Simulation summary

Crystal	System	Method	Remark	Result
Sn–O bond cleavage in Sn(OH)3-OSn(OH)3 (a cluster model of SnO2) by H3PO4 in aqueous solution	explicit solvation by 6 further H2O, 1 mol dm⁻³ etchant, mechanism in which the metal first coordinates the new ligand	ωB97M-V/SMD//B3LYP-D4	this method missed its lab check; includes the metal's uptake of water; the metal may hold too few waters; forms with a further bridge, which can be much lower, were left out	E_elec(RC) rel. to isolated reactants -225.4 kJ/mol; ΔE‡_el (separated reactants → TS1, Sn-O bond formation) -173.7 kJ/mol; electronic energy change from separated reactants to the intermediate in which the metal has gained a ligand other than water and the bond is still intact -237.1 kJ/mol; electronic energy of the second transition state relative to the separated reactants (Sn-O forms and Sn-O breaks) -160.8 kJ/mol; electronic energy of the exit-channel complex relative to the separated-reactant asymptote -196.8 kJ/mol
Si–N bond rupture upon H3PO4 attack on the silicon nitride model compound Si(OH)3-NHSiH3 in aqueous media	cluster-continuum, 1 added explicit waters, etchant at 1 M, addition–elimination via an adduct	ωB97M-V/SMD//B3LYP-D4	this method missed its lab check	E_elec(RC) rel. to isolated reactants -46.6 kJ/mol; ΔE‡_el (separated reactants → TS1, Si-O bond formation) -37.4 kJ/mol; electronic energy change on forming the intermediate adduct from the isolated reactants -82.8 kJ/mol; ΔE_elec of the Si–N bond-breaking transition state TS2 vs. separated reactants -56.0 kJ/mol; electronic energy of the exit-channel complex relative to the separated-reactant asymptote -102.9 kJ/mol
HF-mediated Si–O bond scission in aqueous SiF3-OAl(OH)2(H2O) (a molecular model of aluminum silicate)	with 3 extra explicit water molecules and 1 M etchant, via an associative route	ωB97M-V/SMD//B3LYP-D4	this method missed its lab check; includes the metal's uptake of water; the metal may hold too few waters; forms with a further bridge, which can be much lower, were left out	E_elec(RC) rel. to isolated reactants -70.4 kJ/mol; ΔE‡_el (separated reactants → TS1, Si-F bond formation) -80.3 kJ/mol; ΔE_elec of the first intermediate (adduct) vs. separated reactants -103.9 kJ/mol; electronic energy of the second transition state (hydrogen transfer) with respect to the isolated reactants -64.0 kJ/mol; electronic energy of the second intermediate (adduct) relative to the isolated reactants -78.3 kJ/mol; TS3 electronic energy referenced to the free reactants (Si-O bond-forming step) -72.1 kJ/mol
Ge-O bond cleavage in Ge(OH)3-OGe(OH)3 by (COOH)2(aq), with Ge(OH)3-OGe(OH)3 as a model cluster for GeO2	with 3 extra explicit water molecules and 1 M etchant, via an associative route	ωB97M-V/SMD//B3LYP-D4	this method missed its lab check	E_elec(RC) rel. to isolated reactants -56.7 kJ/mol; ΔE‡_el (separated reactants → TS1, Ge-O bond formation) -31.4 kJ/mol; ΔE_elec of the first intermediate (adduct) vs. separated reactants -43.9 kJ/mol; electronic energy of the second transition state (hydrogen transfer) with respect to the isolated reactants -42.3 kJ/mol; electronic energy of the second intermediate (adduct) relative to the isolated reactants -63.3 kJ/mol; electronic energy of the third TS with respect to the isolated reactants, Ge-O bond forming coupled with H transfer -31.9 kJ/mol
Ge–Ge bond scission in the Ge model cluster Ge(GeH3)(OH)2–GeH3 by F⁻(aq)	with 6 extra explicit water molecules and 1 M etchant, via an associative route	ωB97M-V/SMD//B3LYP-D4	this method missed its lab check	E_elec(RC) rel. to isolated reactants -60.4 kJ/mol; ΔE‡_el (separated reactants → TS1, Ge-F bond formation) -19.1 kJ/mol; ΔE_elec of the first intermediate (adduct) vs. separated reactants -26.4 kJ/mol; ΔE_el(TS2, Ge–Ge cleavage) vs. separated reactants 38.6 kJ/mol; ΔE_el(separated reactants → IM2, bond broken and new group on the central atom) 29.0 kJ/mol; electronic energy change from the separated reactants to transition state 3 (hydrogen transfer) 58.9 kJ/mol
aqueous cleavage of the Si-O bond of Si(OH)2-O in the ring Si(OH)2O(SiH2O) (a cluster model of strained SiO2) by F⁻ with NH4⁺	associative mechanism, 3 additional explicit waters, preformed etchant complex at 1 mol/L	ωB97M-V/SMD//B3LYP-D4	this method missed its lab check	E_elec(RC) rel. to isolated reactants -58.3 kJ/mol; ΔE‡_el (separated reactants → TS1, Si-F bond formation) -49.1 kJ/mol; electronic energy change on forming the intermediate adduct from the isolated reactants -102.6 kJ/mol; ΔE_elec of the Si–O bond-breaking transition state TS2 vs. separated reactants -98.9 kJ/mol; electronic energy of the exit-channel complex relative to the separated-reactant asymptote -142.5 kJ/mol
aqueous cleavage of the Sn-O bond of Sn(CH3)2(OH)-OSn(OH)2CH3 (a cluster model of a tin-oxo resist) by HF with H3O⁺	with 3 extra waters treated explicitly, 1 mol L⁻¹ preassembled etchant, metal first coordinates the incoming group	ωB97M-V/SMD//B3LYP-D4	this method missed its lab check; includes the metal's uptake of water; the metal may hold too few waters; forms with a further bridge, which can be much lower, were left out	E_elec(RC) rel. to isolated reactants -145.9 kJ/mol; TS1 electronic energy relative to infinitely separated reactants (Sn-F bond forming, H transferring) -120.2 kJ/mol; electronic energy change from separated reactants to the intermediate in which the metal has gained a ligand other than water and the bond is still intact -165.3 kJ/mol; electronic energy of the second transition state relative to the separated reactants (Sn-O forms and Sn-O breaks) -121.6 kJ/mol; electronic energy of the exit-channel complex relative to the separated-reactant asymptote -141.2 kJ/mol
the aqueous cleavage of the Hf-N bond of Hf(OH)3-NH2 (a cluster model of the oxidised surface of a nitride of Hf) by acid hydrolysis with H3O⁺	3 further explicit waters, etchant at 1 mol/L, hydrolysis	ωB97M-V/SMD//B3LYP-D4	this method missed its lab check; includes the metal's uptake of water; the metal may hold too few waters	E_elec(RC) rel. to isolated reactants -220.6 kJ/mol; E_el(TS) − ΣE_el(isolated reactants) for Hf–N cleavage -179.3 kJ/mol; electronic energy of the exit-channel complex relative to the separated-reactant asymptote -227.8 kJ/mol
the aqueous cleavage of the Si-H bond of Si(OSiH3)(SiH3)2-H (a cluster model of silicon's native oxide) by water (helped by H3PO4)	3 further explicit waters, etchant at 1 mol/L, associative path	ωB97M-V/SMD//B3LYP-D4	this method missed its lab check	E_elec(RC) rel. to isolated reactants -35.5 kJ/mol; ΔE‡_el (separated reactants → TS1, Si-O bond formation) 28.6 kJ/mol; ΔE_elec of the first intermediate (adduct) vs. separated reactants 19.4 kJ/mol; ΔE(TS2, 2 H transfers) relative to separated reactants 36.8 kJ/mol; electronic energy of the second intermediate (adduct) relative to the isolated reactants 36.4 kJ/mol; electronic energy of the third transition state relative to the separated reactants (Si-H breaks and 2 H transfers) 52.0 kJ/mol
hydrolysis of the Si–Ge bond in the SiGe cluster model Si(GeH3)(OH)F-GeH3 by H2O in aqueous solution	microsolvated by 3 additional waters, in pure water, associative channel	ωB97M-V/SMD//B3LYP-D4	this method missed its lab check	E_elec(RC) rel. to isolated reactants -36.9 kJ/mol; electronic energy of the first transition state (Si–O bond formation with 2 hydrogen transfers) with respect to the isolated reactants 10.1 kJ/mol; ΔE_elec of the first intermediate (adduct) vs. separated reactants 3.3 kJ/mol; ΔE_elec of the Si–Ge bond-breaking transition state TS2 vs. separated reactants 15.7 kJ/mol; ΔE_el(separated reactants → IM2, bond broken and new group on the central atom) 1.6 kJ/mol; ΔE_el for separated reactants → TS3 (2 H transferred) 18.4 kJ/mol
Ta–O bond cleavage in TaO(OH)2-OTaO(OH)2 (a cluster model of Ta2O5) by H3PO4 in aqueous solution	no additional explicit H2O molecules, 1 mol/L etchant, path in which the incoming group first binds to the metal	ωB97M-V/SMD//B3LYP-D4	this method missed its lab check; includes the metal's uptake of water; the metal may hold too few waters; forms with a further bridge, which can be much lower, were left out	E_elec(RC) rel. to isolated reactants -68.2 kJ/mol; ΔE‡_el (separated reactants → TS1, Ta-O bond formation) -62.3 kJ/mol; electronic energy change from the separated reactants to the first intermediate (metal bearing a new group other than water, bond still intact) -116.7 kJ/mol; E_elec of the Ta–O bond-forming transition state TS2 relative to the sum of the isolated reactant energies -94.5 kJ/mol; relative electronic energy of intermediate 2 with the bond uncleaved and a new ligand other than water at the metal center (separated reactants = 0) -139.6 kJ/mol; relative electronic energy of TS3 (Ta-O scission, separated reactants set to zero) -79.4 kJ/mol